Computed values

Task: estimate the SOGGA result for ScSnO2 in R-3m.
Answer: cell volume per atom 15 A^3/atom

Task: estimate the r2SCAN result for AgAlS2 in P3m1 ([0001]–[11-20] shear strain: +1.12%).
Answer: theoretical direct band gap 2.386 eV
As measured, unstrained AgAlS2 (chalcopyrite, I-42d) has a band gap of 3.13 eV.

Q: What does r2SCAN give for Fr2NbSeCl5 in I4mm (-1.5% uniaxial strain along [001])?
A: The mean lateral strain ε_lat is 0.498 %.

Q: What does AM05 give for ZrVBi in I4/mmm?
A: The density of states N(E) averaged over approximately E_F ± 0.2 eV is 0.854 states/eV per atom, the spin polarization around the Fermi energy is -8.10 % and the largest on-site spin moment is 0.479 Bohr magnetons.